Simulation summary

Q: What does harmonic transition-state theory on RPBE//rev-vdW-DF2 give for the elementary step Ru(acac)3(ads) → Ru(CH3C(O)CHC(CH2)O)(acac)2(ads) + H(ads) on H-precovered Ru(10-15) (8.9 H/nm²) (1.69 nm² cell, acac: acetylacetonate) (remark: may be too fast, as any rise to the separated fragments isn't counted)?
A: The log10 of the reactive uptake coefficient at 300 °C, excluding site blocking by the layer is -20.1.

Task: estimate the harmonic transition-state theory on RPBE//rev-vdW-DF2 result for CH3CH2I* → CH3CHI* + H* on Mo(110) already carrying 10.7 × 10¹⁴ O adatoms/cm² (cell cross-section 1.12 nm^2) (remark: the layer has a lower arrangement that the search missed; the layer rearranges into a higher form than its reference, and a lower one may exist; any barrier to entering the layer is left out; further bonds break past the saddle).
Answer: log10 of the reactive uptake coefficient at 300 °C, excluding site blocking by the layer -14.8

Q: What does harmonic transition-state theory on optB88-vdW//rev-vdW-DF2 give for the reaction N2H4* → NH2NH* + H* on Ir(111) precovered with 1.9 acac per nm² (1.61 nm² cell, acac: acetylacetonate) (remark: the same calculation in rev-vdW-DF2 missed its lab check on clean surfaces' barriers; any barrier to entering the layer is left out)?
A: The log10 of the reactive uptake coefficient at 300 °C, excluding site blocking by the layer is 0.0.